Calculated properties

rock-salt SnAs (100) surface (space group Fm3̄m, cubic), terminated by SnAs over SnAs; DFT-r2SCAN; work function: 4.28 eV
HfS2 (space group R-3m), neutral Hf vacancy, Hf-rich; r2SCAN+rVV10; change of net moment: 0.0 μB
Zr2Pd2Au (space group Cmcm), (100) surface, ending in half a plane of Au over Zr; DFT-r2SCAN; surface energy: 1.77 J/m²
Si, He diffusing interstitially, q=0; DFT-r2SCAN; migration barrier (in all three dimensions): 0.75 eV
Sr5Ga6O14 (space group P21/c), Co on Ga's site, site 4e at 0.1 0.73 0.74; DFT-HSE06; transition level above valence band (+1/0): 1.05 eV; transition level below conduction band (+1/0): 3.71 eV; transition level above valence band (0/-1): 2.87 eV; transition level below conduction band (0/-1): 1.90 eV
Y₂ScN₃ (space group Immm, orthorhombic), N vacancy, Wyckoff 4j, x = 0.5, y = 0, z = 0.16; r2SCAN with HSE06 band edges (remark: further charges may be stable; By its imaginary polar vibration the perfect crystal would distort at 0 K, and these numbers are for the undistorted form; Its formation energy is below zero at every Fermi level, so either the crystal takes up this defect in bulk, or a competing phase that would limit it isn't listed); zero phonon line (electron capture at charge +3): 0.77 eV; relaxation energy (electron capture at charge +3): 0.45 eV; mean phonon energy (electron capture at charge +3): 52 meV; lower bound on the Huang Rhys factor (electron capture at charge +3): 8.6; classical barrier to nonradiative capture (electron capture at charge +3): 0.05 eV
TaAs (space group I41md), dilute Cu solute; DFT-r2SCAN (remark: it replaces Ta; with a chemical potential of -0.93 eV for the replaced atom); heat of solution from its element: 2.31 eV
Sr₂ZrSnO₆ (210) surface (space group Fm3̄m, cubic), terminated by half a plane of Sr₂O₂ over ZrSnO₄; DFT-r2SCAN; outer atoms move out from slab middle (O): -0.30 Å; outer atoms move out from slab middle (Sr): -0.30 Å
AgBSe₂ (1̄11) surface (space group P1̄, triclinic), terminated by Ag over Se; r2SCAN+rVV10; tensile surface stress averaged over directions: 0.0 N/m
behierite (TaBO₄), (101) facet, terminated by BO over O, from the bulk band edges; DFT-r2SCAN; electron affinity: 3.31 eV
V6O13 (space group C2/m), (20-1) surface, ending in half a plane of O over V; DFT-r2SCAN; surface energy: 0.90 J/m²
β-Li₃TaO₄, native Li interstitial, in the growth environment that most promotes this defect; r2SCAN with HSE06 band edges; formation energy with Fermi level in mid gap: -0.22 eV
SrAgSF (space group P4/nmm, tetragonal), S vacancy; r2SCAN with HSE06 band edges (remark: further charges may be stable; The perfect crystal gains by a distortion that a defect or a carrier set off in another calculation, so it is probably unstable at 0 K, and these numbers are for the undistorted form); unpaired electrons (charge +2): 0.00; unpaired electrons (charge +1): 1; unpaired electrons (charge 0): 0.00
cuprite Cu₂O, C diffusing interstitially, q=0; DFT-r2SCAN (remark: In r2SCAN the search met a form with two or more host atoms on other elements' sites, 1.3 eV under the path's top); migration barrier (in all three dimensions): 1.34 eV
hexagonal antiperovskite Ba₃BiN (101̄0) surface, terminated by Bi over Ba, from the bulk band edges; DFT-HSE06; electron affinity: 1.97 eV
Ti4GeSi7 (space group P-1), dilute C solute on Si's site; DFT-r2SCAN; heat of solution at saturation: 2.67 eV; change of volume: -8.4 Å³ per solute atom
Ba₂Mg(BO₃)₂ (space group R3̄m, rhombohedral), native O interstitial, in the growth environment that most promotes this defect; r2SCAN with HSE06 band edges (remark: further charges may be stable); formation energy with Fermi level at valence band top (charge +2): 3.22 eV; formation energy with Fermi level at valence band top (charge 0): 2.69 eV; formation energy with Fermi level at valence band top (charge -1): 4.65 eV; formation energy with Fermi level at valence band top (charge -2): 6.93 eV
Sm₂Ti₂O₅S₂ (space group I4/mmm, tetragonal), substitutional Mg impurity at the Sm site; DD-RSH-CAM (remark: further charges may be stable; 4f levels left out); transition level above valence band (0/-1): 0.30 eV; transition level below conduction band (0/-1): 2.40 eV
ThCr2Si2-type BaRu₂As₂, V at infinite dilution; DFT-r2SCAN (remark: it replaces Ru); heat of solution at saturation: 0.58 eV; change of volume: 1.4 Å³ per solute atom; solute moment: 1.9 μB
AuRhF₆ (space group C2/m, monoclinic); DFT-HSE06; calculated layer band gap: 0.82 eV
ZnRhF₆ (0001) surface (space group R3̄, rhombohedral), terminated by Zn over 3 F, from the bulk band edges; DFT-r2SCAN; electron affinity: 8.17 eV
kesterite Cu₂ZnSnS₄, substitutional Al impurity at the Zn site; r2SCAN with HSE06 band edges; transition level above valence band (+1/0): 1.29 eV; transition level below conduction band (+1/0): 0.02 eV
C (space group Fd-3m), S on C's site next to a vacancy of C; DFT-HSE06 (remark: at or just beyond a band edge in HSE06); transition level above valence band (+1/0): 0.00 eV; transition level below conduction band (+1/0): 5.30 eV
RbNa₂BO₃ (space group Pmmn, orthorhombic), Na vacancy; r2SCAN with HSE06 band edges (remark: further charges may be stable); unpaired electrons (charge 0): 1; unpaired electrons (charge -1): 0.00